First-principles data

## ordered Mg<sub>0.5</sub>Cd<sub>0.5</sub>SO<sub>4</sub> (space group Amm2)
PBEsol results
remark: doubtful: the cell and its end members may not have kept one structure
energy of mixing from MgSO4 and CdSO4 in the Cmcm structure: 24.15 meV/atom